With transition-state theory on rev-vdW-DF2//r2SCAN+rVV10 (no better than guessing on published processes), we obtain for the initial uptake of tricarbonyl(cycloheptatriene)molybdenum after the inhibitor trimethoxy(propyl)silane (100 Pa; a layer with a one-molecule gap in each cell wherever it stays) on bare W(110) versus amorphous Si3N4 with 4.3 NH2 and 4.3 NH per nm² (precursor at 10 Pa) (remark: this method missed its lab check on sticking probabilities; first steps on ideal surfaces, not a film's selectivity; one patch of a glass that a learned potential made; the slab has a lower form; this approach missed its lab check on selectivity) a decadic logarithm of the uptake rate ratio r(W(110))/r(Si3N4) at 150 °C of 15.4.